When TlAg(SO₄)₂ (C2/m) is calculated with HSE06, the computed minimum direct energy gap is 2.67 eV, the computed fundamental gap including spin–orbit effects is 2.45 eV and the computed lowest direct energy gap with spin–orbit effects is 2.62 eV. When Ba8PdAu2P (P2/m) is calculated with r²SCAN, the ρ × λ (worst axis) is 77.5 ×10⁻¹⁶ Ω m².